DFT results

According to VASP (PBEsol with hybrid band edges), 10^16.72 cm⁻³ Zn-doped InP from growth at 850 °C and anion share 0.9 (remark: in holes, at the solubility limit) has a log10 of the doping limit per cm³ of 18.23. According to r²SCAN, FeCoAs$_{2}$ (Pmn2$_{1}$, no. 31) has a density of 8.20 g/cm³, an energy above competing phases of 108 meV/atom, a cohesive energy of 3.91 eV/atom and a states at Fermi level of 0.31 per eV per atom.